DFT results

With DFT (r2SCAN), we obtain for rhombohedral YLuAsSb in R3m, no. 160 (at the lattice parameters of LaYAsSb) a density of states within about 0.2 eV of the Fermi level of 0.089 states/eV per atom, a shear modulus (Hill average) of 37.08 GPa, a Young's modulus (Hill average) of 86.48 GPa, an elastic constant C11 of 90.23 GPa, an elastic constant C12 of 18.67 GPa and an elastic constant C13 of 19.41 GPa.
Calculations on C40 chromium disilicide in P6_222, no. 180 ((0001) in-plane biaxial strain of +0.75%) with WC yield a calculated band gap of 0.32 eV. Measurements on unstrained CrSi2 (C40 hexagonal, P6222) find a band gap of 0.35 eV (indirect).